Calculated properties

| Crystal | Case | Method | Remark | Thermochemical threshold Eth(0 K) [eV] |
|---|---|---|---|---|
| gas-phase dissociative ionization e⁻ + BCl3(SMe2) → BCl3 + Me2S⁺ + 2 e⁻ | - | PBE0-D3(BJ)//ωB97X-D3(BJ) | not checked against measurements | 9.19 |
| the gas-phase dissociative electron attachment e⁻ + GeOI2 → GeI2 + O⁻ | - | ωB97M-V//ωB97X-D3(BJ) | not checked against measurements | 1.94 |
| gas-phase reaction e + ZrHF → ZrH + F⁺ + 2e | - | r2SCAN-D4//ωB97X-D3(BJ) | not checked against measurements; a ground state's spin is unsure | 24.21 |
| fragmentation of a free CoS molecule into the Co⁻ anion and atomic sulfur upon electron capture | - | ωB97M-V//ωB97X-D3(BJ) | not checked against measurements | 2.64 |
| gas-phase ion-pair formation e⁻ + Si(vinyl)3 → Si(vinyl)2⁺ + C2H3⁻ + e⁻ | - | PBE0-D3(BJ)//ωB97X-D3(BJ) | not checked against measurements | 10.10 |
| gas-phase dissociative ionization e⁻ + As(vinyl)2 → As(vinyl)⁺ + C2H3 + 2 e⁻ | - | r2SCAN-D4//ωB97X-D3(BJ) | not checked against measurements | 11.36 |
| gas-phase ion-pair process e⁻ + WO₂(NH₂)₂ → WO₂(NH₂)⁺ + NH₂⁻ + e⁻ | - | CCSD(T)//ωB97X-D3(BJ) | not checked against measurements | 12.13 |
| gas-phase ion-pair formation e⁻ + Ga(NEt2)2 → Ga(NEt2)⁺ + NEt2⁻ + e⁻ | - | B2GP-PLYP-D3(BJ)//ωB97X-D3(BJ) | not checked against measurements | 7.67 |
| gas-phase reaction e + CH₂FBr → CHFBr + H⁺ + 2e | - | ωB97M-V//ωB97X-D3(BJ) | - | 17.67 |
| the gas-phase dissociative electron attachment e⁻ + AlH2(SMe) → AlH(SMe)⁻ + H | - | r2SCAN-D4//ωB97X-D3(BJ) | not checked against measurements | 2.03 |
| SiCl₃⁺ + SiCl₃CH₂ + 2e⁻ fragmentation channel of gas-phase CH₂(SiCl₃)₂ under electron impact | parent molecule: bis(trichlorosilyl)methane | ωB97M-V//ωB97X-D3(BJ) | not checked against measurements | 11.78 |
| ionizing electron–Si(SiCl₃)Cl₂ collision in the gas phase that yields the SiCl₂ cation, a neutral SiCl₃ fragment and 2 free electrons | - | B2GP-PLYP-D3(BJ)//ωB97X-D3(BJ) | not checked against measurements | 11.11 |
| gas-phase dissociative electron attachment e⁻ + Ta(allyl)Cl4 → TaCl4 + allyl⁻ | - | r2SCAN-D4//ωB97X-D3(BJ) | not checked against measurements | 1.40 |
| H-loss channel forming As(SiH₃)⁻ in DEA to gaseous AsH(SiH₃) | - | B2GP-PLYP-D3(BJ)//ωB97X-D3(BJ) | not checked against measurements | 1.34 |
| gas-phase dissociative electron attachment e⁻ + InMe(NCO) → InMe + NCO⁻ | - | B2GP-PLYP-D3(BJ)//ωB97X-D3(BJ) | not checked against measurements | -0.90 |
| the gas-phase ion-pair formation e⁻ + nOctSH → CH3CH2CH2CH2CH2CH2CH2⁺ (rearranged) + CH2SH⁻ + e⁻ | parent molecule: 1-octanethiol | ωB97M-V//ωB97X-D3(BJ) | not checked against measurements | 9.71 |
| electron-impact ion-pair formation from gas-phase ZrH₂Cl₂ giving ZrH₂Cl⁺ and Cl⁻ | - | ωB97M-V//ωB97X-D3(BJ) | not checked against measurements | 9.10 |
| electron-impact ion-pair formation from gas-phase BH₂(NH₂) giving BH(NH₂)⁺ and H⁻ | - | CCSD(T)//ωB97X-D3(BJ) | not checked against measurements | 10.71 |
| the gas-phase dissociative ionization e⁻ + ZnEt(iBu) → ZnEt + iBu⁺ (rearranged) + 2 e⁻ | - | ωB97M-V//ωB97X-D3(BJ) | not checked against measurements | 9.30 |
| the gas-phase dissociative ionization e⁻ + PbCl3 → PbCl2 + Cl⁺ + 2 e⁻ | - | r2SCAN-D4//ωB97X-D3(BJ) | not checked against measurements | 14.31 |
| the gas-phase dissociative ionization e⁻ + SiF3(acac) → SiF2(acac) + F⁺ + 2 e⁻ | acac: acetylacetonato | r2SCAN-D4//ωB97X-D3(BJ) | not checked against measurements | 22.52 |
| gas-phase dissociative ionization e⁻ + GePhCl3 → GeCl3 + Ph⁺ + 2 e⁻ | - | PBE0-D3(BJ)//ωB97X-D3(BJ) | not checked against measurements | 11.86 |
| fragmentation of a free AgCl molecule into the Ag⁻ anion and atomic chlorine upon electron capture | - | B2GP-PLYP-D3(BJ)//ωB97X-D3(BJ) | not checked against measurements | 1.93 |
| gas-phase ion-pair process e⁻ + Rh(OAc)₂ → Rh(OAc)⁺ + OAc⁻ + e⁻ | - | ωB97M-V//ωB97X-D3(BJ) | not checked against measurements | 8.71 |
| the gas-phase dissociative ionization e⁻ + MoMe3 → MoMe2 + CH3⁺ + 2 e⁻ | - | ωB97M-V//ωB97X-D3(BJ) | not checked against measurements | 12.24 |
| gas-phase dissociative ionization e⁻ + InMeCl2 → InMeCl⁺ + Cl + 2 e⁻ | - | r2SCAN-D4//ωB97X-D3(BJ) | not checked against measurements | 10.91 |
| dissociative electron attachment to gas-phase CrO₂(NH₂)₂ forming NH₂⁻ and CrO₂(NH₂) | - | r2SCAN-D4//ωB97X-D3(BJ) | not checked against measurements; the double hybrid and the other functionals disagree; a structure keeps a stray imaginary mode | 2.38 |
| the gas-phase dissociative electron attachment e⁻ + ZnMe(NiPr2) → Zn(NiPr2)⁻ + CH3 | - | B2GP-PLYP-D3(BJ)//ωB97X-D3(BJ) | not checked against measurements | 1.96 |
| the gas-phase ion-pair formation e⁻ + CH2I → CH2⁺ + I⁻ + e⁻ | - | r2SCAN-D4//ωB97X-D3(BJ) | not checked against measurements | 10.37 |
| gas-phase dissociative ionization e⁻ + GaH2Ph → GaH2⁺ + Ph + 2 e⁻ | - | B2GP-PLYP-D3(BJ)//ωB97X-D3(BJ) | not checked against measurements | 10.76 |
| the gas-phase dissociative ionization e⁻ + VF5 → VF4⁺ + F + 2 e⁻ | - | PBE0-D3(BJ)//ωB97X-D3(BJ) | not checked against measurements | 13.08 |
| the gas-phase dissociative electron attachment e⁻ + Rh(iPr-amd) → Rh + iPr-amd⁻ | iPr-amd: N,N'-diisopropylacetamidinato | r2SCAN-D4//ωB97X-D3(BJ) | not checked against measurements; a ground state's spin is unsure; an atom's spin-orbit lowering may be too small | 1.19 |